At the SOGGA11 level, silver-site cadmium (CdAg) in monoclinic RbAgZnSe$_2$ (C2/m, #12) (site fraction 1/6) (remark: doubtful: it includes the strain energy of another functional's geometry) shows a substitutional energy of 0.85 eV.
According to r²SCAN, calcium-site platinum (PtCa) in ilmenite-type CaSnO$_3$ (site fraction 1/6) has a substitutional energy of 8.13 eV.